gaseous WSF (name: fluorosulfidotungsten) was studied in ωB97M-V//ωB97X-D3(BJ) (remark: not checked against measurements), where its vertical ionization energy equals 9.20 eV, its adiabatic ionization energy equals 8.48 eV and its vertical electron affinity equals 2.06 eV.
Within r2SCAN-D4//ωB97X-D3(BJ), gaseous SnEtCl3 (name: trichloro(ethyl)tin) (remark: not checked against measurements) is found to have a vertical ionization energy of 10.18 eV, an adiabatic ionization energy of 9.57 eV, a vertical electron affinity of 0.35 eV, an adiabatic electron affinity of 1.89 eV and an anion vertical detachment energy of 3.09 eV.